bare, unpassivated (001) surface of the C54 polymorph of TiSi<sub>2</sub>, surface Ti atom (bonded to 10 Si, and to Ru of the adsorbate; 2.1 Å below the adsorbate-free surface's top heavy atom) beside reacted RuO4 (split into O3Ru (on Si and Ti) and O (on Si and Ti)), at a coverage of 0.64/nm² by PBEsol ΔSCF on r2SCAN+rVV10 geometries (remark: its lab check passed, but had no case like this; the thin slab distorts; the surface is metastable, as it has a lower form; other products may be lower) -> Ti 2p3/2 core-level shift with respect to the substrate line 0.33 eV
bare TiN(100), surface Ti atom (bonded to 5 N, and to Cl of the adsorbate; 0.1 Å below the adsorbate-free surface's top heavy atom; one of 3 alike) beside reacted Si(nPr)Cl3 (split into C3H7Cl2Si (on Ti) and Cl (on Ti)), coverage 0.86 per nm² by RPBE ΔSCF on r2SCAN+rVV10 geometries (remark: its lab check passed, but had no case like this; other products may be lower) -> Ti 2p3/2 core-level shift with respect to the substrate line 0.20 eV